Computed values

According to r²SCAN+U, the SrFeAs2O8 (100) surface (No. 12) (O termination above O and As, from the bulk band edges) has an ionization energy of 8.11 eV.